According to HSE06 on r²SCAN geometries, Ni interstitial at the interstitial-type Frank partial dislocation in Si (Fd-3m, No. 227) (Burgers vector 1/3⟨111⟩, line along ⟨110⟩, fault plane (111), core structure: 5/7 ring, with every atom fourfold, one defect per 15.4 Å of line) (remark: the same calculation in r2SCAN missed its lab check) has a segregation energy to the dislocation for charge state 0, sign chosen so that positive means attraction of 0.71 eV.